TiWSi [P4/nmm], on the lattice of TiVSi / MS2 / density of electronic states g(E) within roughly 0.2 eV on either side of the Fermi level 0.515 states/eV per atom